DFT results

An O atom (bonded to 2 Ga and 1 Zn; 3.71 Å from the defect) at interstitial H (charge +1; as a hydroxyl; nearest metals Ga at 2.5 Å, Zn at 2.5 Å, Zn at 2.9 Å, In at 3.1 Å and In at 3.4 Å) in amorphous InGaZnO4 of low density (5.24 g/cm³) was studied in r2SCAN (remark: such values missed their lab check; a learned potential made the glass), where its ¹⁷O quadrupole coupling constant (C_Q) equals 3.73 MHz and its quadrupolar asymmetry equals 0.55.